Calculated properties

In experiments on unstrained GaSe (phase not stated), the electron mass is 0.5 m_e (in the basal plane, indirect-gap conduction band minimum). When delta-GaSe (P6_3mc) (applied [1-100]–[11-20] shear of +4.5%) is calculated with r2SCAN+D3(BJ), the electron band mass is 0.36 m0.
When NbCl5 (P63/mmc) is calculated with HSE06+D3 (remark: doubtful), the electron band mass is 4.23 m0.
When CdMgS2 (P3m1) is calculated with HSE, the electron band mass is 0.22 m0.
When Ba3GeS4 (P4/mmm) (with the lattice vectors of Ba3SnS4) is calculated with BEEF-vdW, the electron band mass is 0.30 m0.
We ran TASK on HfLi2Br6 (P-31m) (remark: doubtful) and found that its electron band mass is 3.42 m0.
We ran rev-vdW-DF2 on SbAlBr6 (C2/m) and found that its electron band mass is 1.74 m0.
We ran TPSS on Sn2LaKO6 (P4/mmm) and found that its electron band mass is 0.21 m0.
When InS (orthorhombic, Pnnm) at ambient pressure is measured, the electron mass is 0.4 m_e. When InS (P6_3/mmc) (at 8 GPa) is calculated with LDA, the electron band mass is 0.38 m0.